Simulation summary

Within r2SCAN on HSE06 geometries, a technetium substitutional on aluminum in AlN (charge -1, spin 5/2, about C3v symmetry, nucleus: Al with 4 N at 1.89 Å, 5.05 Å from the atom with the most spin) is found to have a ²⁷Al nuclear quadrupole coupling constant (NQCC) of 0.79 MHz and a net unpaired spin inside the atomic Voronoi polyhedron of 0.006 electrons.
An yttrium substitutional on aluminum adjacent to an yttrium substitutional on aluminum in alpha-Al2O3 (charge -1, spin 1/2, about C1 symmetry, nucleus: O with 4 Al at 1.91 to 2.06 Å, 3.05 Å from the atom with the most spin) was studied in HSE06, where its a_iso(¹⁷O) equals -22.2 MHz, its A_dip(¹⁷O) (A∥ = A_iso + 2A_dip) equals -0.75 MHz, its ¹⁷O quadrupole coupling constant equals 1.50 MHz, its η equals 0.70, its net unpaired spin inside the atomic Voronoi polyhedron equals 0.019 electrons and its atomic s spin population ρ_s (PAW sphere) equals 0.002 electrons.
Within HSE06-D3(BJ) on r2SCAN+rVV10 geometries, a bilayer of WSiGeN4 (N-Si-N-W-N-Ge-N from the bottom) on MoSi2N4 in AbBcBbA AbBcBbA stacking (registry given bottom first, anions in caps, strained to a shared lattice constant a) (remark: not checked against measurements) is found to have a potential step ΔV (upper minus lower vacuum) of -561.5 mV.
Within r2SCAN+rVV10 on rescaled rev-vdW-DF2 geometries, the TiSi(210) slab with one Cu atom substituted at the Si site 0.7 Å below its Si/Ti-terminated surface (axes labelled so that b < c < a) (remark: the same calculation in rev-vdW-DF2 missed its lab check on pure metals) is found to have an E_f(Cu_Si) with respect to solid Cu and Si of 1.77 eV and a ΔE_seg (this site minus the equivalent site at 5.0 Å depth) of 0.40 eV.
Within r2SCAN ΔSCF, an O atom (neighbours Ga at 1.81 Å (which has 4 O), Ga at 1.89 Å (5 O), Ga at 2.03 Å (5 O); 2.26 Å from the defect) at an O vacancy (charge +2; the missing O was bonded to 3 Ga; nearest metals Ga at 2.2 Å, Ga at 2.5 Å, Ga at 2.6 Å, Ga at 3.1 Å and Zn at 3.1 Å) in amorphous Ga-Zn oxide (Ga:Zn = 5:1) (remark: not checked against measurements; a learned potential made the glass; without the cell's charged background, about 0.2 eV higher per unit of positive charge) is found to have a core-electron binding energy shift ΔCEBE of O 1s from the O mean in the defect-free film of 0.45 eV.
interstitial Ta in amorphous Ni60Nb40 (initially placed in the largest voids and relaxed, averaged over sites) was studied in PBEsol on r2SCAN geometries (remark: not checked against measurements; a learned potential made the glass), where its solution energy with respect to elemental bulk Ta equals 0.62 eV and its E_sol(TS) of the lowest-barrier hop, ref. bulk Ta equals 2.28 eV.
Within rev-vdW-DF2 on r2SCAN+rVV10 geometries, the reaction Ge-O + CH3OH → Ge-OCH3 + H-O of one molecule with one Ge-O bond in a-GeO2 (a single typical 1.76 Å bond between the attacked Ge (bound to 4 O) and the leaving O (bound to 2 Ge, bond angle 126°)) (remark: barely checked against measurements; a learned potential made the glass; probably about 0.2 eV too low, to judge by coupled cluster on molecules; the attacked bond doesn't fully break) is found to have a transition state energy E_TS (referenced to the free gas and pristine glass) of 0.93 eV and an E_TS − E(lowest state of the molecule beside the bond) of 1.45 eV.
Hf on Y's site next to Si on Y's site in cubic Y2O3 (space group Ia-3) (charge 0, on the Y site with 6 O at 2.25 to 2.33 Å, atom: Si with 3 O at 1.70 to 1.71 Å and 3 Y at 2.91 to 3.02 Å, part of the defect) was studied in PBEsol ΔSCF on r2SCAN geometries (remark: such values missed their lab check; the frozen core may make Si's shifts 10 to 20% too large), where its Si 2p core-level binding energy shift relative to substitutional Si on the Y site in charge state +1 equals -1.47 eV.